Calculated properties

We ran LAK with a full core hole on r2SCAN geometries on an O atom (of a hydroxyl; neighbours Zn at 2.04 Å (which has 6 O), Zn at 2.06 Å (4 O), In at 2.24 Å (6 O); H at 0.975 Å; 0.98 Å from the defect) at interstitial H (charge +1; as a hydroxyl; nearest metals Zn at 2.4 Å, Zn at 2.5 Å, Ga at 2.6 Å, In at 2.8 Å and Zn at 2.8 Å) in non-crystalline InGaZnO$_{4}$ formed by cooling at 270 kelvin per picosecond (broadened by 1 eV, energy scale aligned to the experimental peak of ZnO) (remark: such values missed their lab check; a learned potential made the glass; includes a lasting rearrangement of the glass) and found that its photon energy at which the O K-edge absorption cross section first reaches 0.25 Mb is 534.01 eV, its centre of gravity of the oxygen K-edge X-ray absorption spectrum over 528–548 eV is 539.28 eV, its energy of the 1st of 2 peaks in the oxygen K-edge X-ray absorption spectrum is 536.2 eV and its position of the 2nd of 2 oxygen K-edge absorption peaks is 538.1 eV.